At the r2SCAN+rVV10 level, a polar o-phase (Pca21) Hf0.5Zr0.5O2 (111) layer between two grounded Ir (111) contacts (6 cation planes thick, ordered alloy, fcc Ir strained to fit the film, abrupt single-domain model, polarization counted from cubic fluorite, with 1/2 N added for each outermost cation at its top interface, polarized toward the top interface, at the interface that the polarization points away from) (remark: not checked against measurements) shows a number of contacts per unit area between film O and electrode Ir atoms of 8.8 per nm², a minimum O(film)–Ir(electrode) interatomic distance d_min of 1.98 Å, a mean interfacial bond length between film O and electrode Ir of 2.14 Å, a number of contacts per unit area between film Hf and electrode Ir atoms of 15.5 per nm², a minimum Hf(film)–Ir(electrode) interatomic distance d_min of 2.98 Å and a mean interfacial bond length between film Hf and electrode Ir of 3.45 Å.